- WMo₂ReS₈, 2D sheet, uniaxially strained by -1% along a shortest lattice vector: GFN1-xTB (tight binding) mean density of states in a window of roughly ±0.2 eV centred on E_F 0.339 states/eV per atom, strain-induced change in total energy 0.994 meV/atom, σ_2D (uniaxial, tensile positive) -0.833 N/m